Calculated properties

Task: estimate the r²SCAN+rVV10//rev-vdW-DF2 result for CH$_3$CHOH on (CH$_3$)$_3$CN/Mo(110) at a precoverage of 2.9 (CH$_3$)$_3$CN/nm² (surface cell area 1.75 nm²) (remark: the same calculation in rev-vdW-DF2 missed its lab check on clean surfaces; the clean surface's cell may differ in width).
Answer: change in adsorption energy from the clean surface (positive if weaker) 0.34 eV

Task: estimate the r²SCAN+rVV10//rev-vdW-DF2 result for CH3OH adsorbed on Ru(10-15) precovered with 1.2 dmbd per nm² (1.69 nm² cell, dmbd: 2,3-dimethylbutadiene) (remark: the same calculation in rev-vdW-DF2 missed its lab check on clean surfaces; the clean surface's cell may differ in width).
Answer: change in adsorption energy from the clean surface (positive if weaker) 0.09 eV

Task: estimate the RPBE//rev-vdW-DF2 result for adsorbed MoF$_5$ on Si-terminated Mo$_3$Si(110) carrying 5.2 pre-adsorbed I per nm² (surface cell area 1.35 nm²) (remark: the same calculation in rev-vdW-DF2 missed its lab check on clean surfaces; an adsorbed state may be short-lived).
Answer: change in adsorption energy from the clean surface (positive if weaker) 1.33 eV

Task: estimate the optB88-vdW//rev-vdW-DF2 result for TaBr5 adsorbed on Si-terminated TaSi2(10-12) precovered with 13.8 H per nm² (1.53 nm² cell) (remark: the same calculation in rev-vdW-DF2 missed its lab check on clean surfaces; it may split as it lands; an adsorbed state may be short-lived; the clean surface was searched harder than the layer; it binds differently on the clean surface).
Answer: change in adsorption energy from the clean surface (positive if weaker) 0.74 eV

Task: estimate the r²SCAN+rVV10//rev-vdW-DF2 result for Ir(EtCp)(CO)2 adsorbed on Ir(111) precovered with 7.4 O per nm² (1.61 nm² cell) (remark: the same calculation in rev-vdW-DF2 missed its lab check on clean surfaces; an adsorbate's ring lies on the surface, and has nearly left its metal).
Answer: change in adsorption energy from the clean surface (positive if weaker) 1.59 eV

Task: estimate the r²SCAN+rVV10//rev-vdW-DF2 result for AlH(CH$_3$)$_2$ on NiAl(110) with mixed Al/Ni termination and an iPr-amd precoverage of 1.2 per nm² (1.64 nm² cell, iPr-amd: N,N'-diisopropylacetamidinate) (remark: the same calculation in rev-vdW-DF2 missed its lab check on clean surfaces; the clean surface's cell may differ in width).
Answer: change in adsorption energy from the clean surface (positive if weaker) 0.11 eV

Task: estimate the rev-vdW-DF2 result for SiH$_2$I$_2$ on CH$_3$CH(CH$_3$)O-covered C54 TiSi$_2$(111) (Si-terminated, initially 4.4 CH$_3$CH(CH$_3$)O/nm²) (surface cell area 1.36 nm²) (remark: this method missed its lab check on clean surfaces; the surface itself rearranges; the layer rearranges into a lower form than its reference; an adsorbed state may be short-lived; a pose with a barely broken bond is lower; it may split as it lands; the search may have missed a lower arrangement of the layer; it binds differently on the clean surface).
Answer: change in adsorption energy from the clean surface (positive if weaker) 0.18 eV

Task: estimate the optB88-vdW//rev-vdW-DF2 result for AlCl$_2$ on AlCl/Rh(111) at a precoverage of 9.9 AlCl/nm² (surface cell area 1.01 nm²) (remark: the same calculation in rev-vdW-DF2 missed its lab check on clean surfaces; an adsorbed state may be short-lived; it binds differently on the clean surface).
Answer: change in adsorption energy from the clean surface (positive if weaker) 1.44 eV